First-principles data

| Crystal | Symmetry | System | Theory | Nitrogen–tin bond distance in the defect center [Å] |
|---|---|---|---|---|
| bixbyite In2O3 | Ia-3 | N on O's site next to Sn on In's site, charge 0, C1 symmetry | PBEsol at r2SCAN's lattice | 2.074 |